compound  functional  remark  result
Pt(100)–1L PtTe₂ interface  r2SCAN+rVV10 with HSE06 band edges  the sheet didn't stay whole; this method failed a lab check: a barrier's change between two contacts, against spectra  n-type Schottky barrier height 1.00 eV; p-type Schottky barrier height -0.351 eV
Nb₃Au(110) [Pm-3n] deposited on SrAl₄O₇(001) [C2/c]  r2SCAN+rVV10 with HSE06 band edges  this method failed a lab check: a barrier's change between two metals on one substrate  n-type Schottky barrier height 1.51 eV; p-type Schottky barrier height 4.08 eV
Tl(0001) bonded to TiO₂(001) (brookite structure)  r2SCAN+rVV10 with HSE06 band edges  -  n-type Schottky barrier height 0.493 eV
Cu(100) [Fm-3m] deposited on Bi₂MgO₆(100) [P4₂/mnm]  r2SCAN+rVV10 with HSE06 band edges  this method failed a lab check: a barrier's change between two metals on one substrate  n-type Schottky barrier height -1.04 eV; p-type Schottky barrier height 2.11 eV